{"compound": "InGaZnO4 in the amorphous phase", "system": "O atom (neighbours Ga at 1.85 Å (which has 4 O), Zn at 1.89 Å (3 O), Zn at 1.98 Å (4 O); 3.93 Å from the defect) at an O vacancy (charge +2; the missing O was bonded to 2 Ga and 1 Zn; nearest metals Zn at 1.8 Å, Ga at 2.2 Å, Ga at 2.3 Å, Zn at 2.9 Å and Zn at 3.4 Å)", "method": "LAK with a full core hole on r2SCAN geometries", "remark": "such values missed their lab check; a learned potential made the glass", "defect-induced shift of the same atom's O K-edge onset [eV]": 0.40, "shift in the center of gravity of the O K-edge absorption relative to the same atom without the defect [eV]": 0.25}
{"compound": "Hf0.5Zr0.5O2 in the tetragonal P42/nmc phase with 6.25% aluminum and 6.25% tantalum substitution on the cation sublattice", "system": "fully relaxed, single Hf14Zr14Al2Ta2O64 SQS", "method": "PBEsol", "remark": "not checked against measurements; the tetragonal cell is distorted, and is tetragonal only on average", "theoretical bandgap energy (counting any defect levels) [eV]": 3.85}